First-principles data

[r2SCAN meta-GGA] Si replacing Al at the (101)[010] STGB in θ-CuAl2, substitutional at an Al site 2.4 Å from the GB plane, one solute per 0.92 nm² (remark: not checked against measurements; a lower structure of the clean boundary exists): segregation energy from a substitutional site in bulk CuAl2 (negative if bound) = -0.02 eV